## wurtzite ZnO (P63mc), N on O's site next to S on O's site, charge 0, spin 1/2, about Cs symmetry, nucleus: Zn with 3 O at 1.96 to 1.99 Å and 1 N at 1.97 Å, 1.97 Å from the atom with the most spin, mean of 2 alike
DD-PBE0 on HSE06 geometries results
remark: the isotropic part lacks core polarization
a_iso(⁶⁷Zn): -4.74 MHz
b(⁶⁷Zn) (hyperfine convention A∥ = a + 2b): 4.51 MHz